## Ag2Cr (I4/mmm)
r²SCAN results
density of electronic states g(E) within roughly 0.4 eV on either side of the Fermi level: 0.337 states/eV per atom
maximum site-projected spin moment: 3.862 μB

## Ti2Mo3HfN6 (P3m1)
GGA-PBEsol results
density of electronic states g(E) within roughly 0.4 eV on either side of the Fermi level: 0.410 states/eV per atom

## PbPdS (Pca21), on the lattice of PdSnS
GGA-PBEsol results
density of electronic states g(E) within roughly 0.4 eV on either side of the Fermi level: 0.246 states/eV per atom
Hill shear modulus: 40.02 GPa
Hill Young's modulus E_H: 109.1 GPa
Poisson's ratio (Voigt–Reuss–Hill average): 0.363
longitudinal acoustic velocity (polycrystalline average): 4.296 km s⁻¹
transverse elastic wave velocity in the polycrystal: 1.994 km s⁻¹

## Mo2TiZrSi2 (Pmn21)
r²SCAN results
density of electronic states g(E) within roughly 0.4 eV on either side of the Fermi level: 0.467 states/eV per atom
Hill shear modulus: 106.7 GPa
Hill Young's modulus E_H: 269.7 GPa
Poisson's ratio (Voigt–Reuss–Hill average): 0.264
longitudinal acoustic velocity (polycrystalline average): 7.048 km s⁻¹
transverse elastic wave velocity in the polycrystal: 3.994 km s⁻¹

## AlZn3La12 (P4/mmm)
TM results
density of electronic states g(E) within roughly 0.4 eV on either side of the Fermi level: 1.280 states/eV per atom

## CuSnSrSe3 (P21/m)
HSE results
remark: doubtful: the average over energy may be far from the value at the Fermi level itself, and can even change the other way
density of electronic states g(E) within roughly 0.4 eV on either side of the Fermi level: 0.346 states/eV per atom

## In5AlN5As (P-6m2)
rev-vdW-DF2 results
density of electronic states g(E) within roughly 0.4 eV on either side of the Fermi level: 0.152 states/eV per atom

## Pd8Mn (I4/mmm), no spin
r2SCAN-L results
density of electronic states g(E) within roughly 0.4 eV on either side of the Fermi level: 1.740 states/eV per atom

## ZrHfSe2Te2 (P-3m1), +1% biaxial strain in the (0001) plane, other dimensions held
vdW-DF-cx results
density of electronic states g(E) within roughly 0.4 eV on either side of the Fermi level: 0.225 states/eV per atom

## Ru3SrBa2O9 (R-3m), at 6 GPa
GGA-PBEsol results
density of electronic states g(E) within roughly 0.4 eV on either side of the Fermi level: 0.577 states/eV per atom

## Au3Cd2AsO6 (C2/m), on the lattice of Ag3Cd2AsO6
r²SCAN results
density of electronic states g(E) within roughly 0.4 eV on either side of the Fermi level: 0.153 states/eV per atom

## Sc3HfBe8 (Fmmm)
r²SCAN results
density of electronic states g(E) within roughly 0.4 eV on either side of the Fermi level: 0.586 states/eV per atom

## In2Ni2Au7 (C2/m)
LDA results
density of electronic states g(E) within roughly 0.4 eV on either side of the Fermi level: 0.832 states/eV per atom

## Ta6ZrC7 (C2/m), +1% biaxial strain in the (001) plane
r²SCAN results
density of electronic states g(E) within roughly 0.4 eV on either side of the Fermi level: 0.287 states/eV per atom
strain energy: 4.584 meV per atom
mean in-plane normal stress in the tension-positive convention: 6.372 GPa

## C12H8N2Te4 (P-1), +2% biaxial strain in the (001) plane
MS0 results
density of electronic states g(E) within roughly 0.4 eV on either side of the Fermi level: 0.079 states/eV per atom

## Ga2MgAg2Y2 (P-1), P-1 order
GGA-PBEsol results
density of electronic states g(E) within roughly 0.4 eV on either side of the Fermi level: 0.549 states/eV per atom
relative energy E_rel (reference: C2/m ordering): 33.66 meV per atom

## In12Mn (Im-3), at 2 GPa
r²SCAN results
density of electronic states g(E) within roughly 0.4 eV on either side of the Fermi level: 0.457 states/eV per atom
spin polarization ratio near the Fermi energy: -15.87 %
maximum site-projected spin moment: 3.984 μB

## La3O8 (P-62m)
r²SCAN results
density of electronic states g(E) within roughly 0.4 eV on either side of the Fermi level: 1.381 states/eV per atom
elastic modulus C11: 71.41 GPa
elastic modulus C12: 107.1 GPa
elastic modulus C13: 7.96 GPa
elastic modulus C33: 187.0 GPa
elastic modulus C44: 2.17 GPa

## Au2Pt9Mn (P4/mmm), -0.75% biaxial strain in the (100) plane
GGA-PBEsol results
density of electronic states g(E) within roughly 0.4 eV on either side of the Fermi level: 0.974 states/eV per atom
spin polarization ratio near the Fermi energy: 8.42 %
maximum site-projected spin moment: 3.650 μB
strain energy: 1.354 meV per atom
mean in-plane normal stress in the tension-positive convention: -1.920 GPa

## W3C (Pnma)
MS-PBEl results
density of electronic states g(E) within roughly 0.4 eV on either side of the Fermi level: 0.421 states/eV per atom

## Ta4SeS11 (Pm)
LDA results
density of electronic states g(E) within roughly 0.4 eV on either side of the Fermi level: 0.180 states/eV per atom

## IrTaGe (P-42m)
GAM results
density of electronic states g(E) within roughly 0.4 eV on either side of the Fermi level: 0.270 states/eV per atom

## InAlCu10 (P-62m), +2% biaxial strain in the (0001) plane
LDA results
density of electronic states g(E) within roughly 0.4 eV on either side of the Fermi level: 0.297 states/eV per atom

## Nb2AsP (Cm)
r²SCAN results
density of electronic states g(E) within roughly 0.4 eV on either side of the Fermi level: 0.249 states/eV per atom

## AgLiNaF6 (P-31c)
mBEEF results
remark: doubtful: the average over energy may be far from the value at the Fermi level itself, and can even change the other way
density of electronic states g(E) within roughly 0.4 eV on either side of the Fermi level: 0.613 states/eV per atom

## TiWHf2O8 (C222)
LAK results
density of electronic states g(E) within roughly 0.4 eV on either side of the Fermi level: 0.229 states/eV per atom
spin polarization ratio near the Fermi energy: 91.55 %
maximum site-projected spin moment: 1.512 μB

## Ti2HfSi3 (P-1)
SCAN results
density of electronic states g(E) within roughly 0.4 eV on either side of the Fermi level: 0.398 states/eV per atom

## ZrTaMo2S8 (Pmm2), +2% biaxial strain in the (010) plane, other dimensions held
r²SCAN results
density of electronic states g(E) within roughly 0.4 eV on either side of the Fermi level: 0.492 states/eV per atom

## PbMg6Ba2Si2 (Cm), on the lattice of Ba2Mg6Si2Ge
v2-sregTM results
density of electronic states g(E) within roughly 0.4 eV on either side of the Fermi level: 0.383 states/eV per atom

## Pt5Se6Te4 (P-3m1)
rev-vdW-DF2 results
density of electronic states g(E) within roughly 0.4 eV on either side of the Fermi level: 0.364 states/eV per atom

## Ta4Sn4TeSe3 (I4mm)
rev-vdW-DF2 results
density of electronic states g(E) within roughly 0.4 eV on either side of the Fermi level: 0.419 states/eV per atom

## RhIn2 (Pnma)
BEEF-vdW results
density of electronic states g(E) within roughly 0.4 eV on either side of the Fermi level: 0.409 states/eV per atom
total-energy difference E − E_Fm-3m: -22.57 meV per atom